Computed values

crystal, space group, theory, remark, "E_mix (ref. Ga2AlPAs2 and In2AlPAs2, both Cm) [meV/atom]"
In3GaAl2P2As4, No. 1, HSE, doubtful: it includes the strain energy of another functional's geometry, 4.594